compound; space group; method; result
AlVO4; Cmcm; r²SCAN, of the electrons alone, at long wavelengths; "birefringence Δn 0.085; index of refraction (n) 1.968"
Ca2LaH2F5; Imm2; r²SCAN; net spin moment 0.00 μB per atom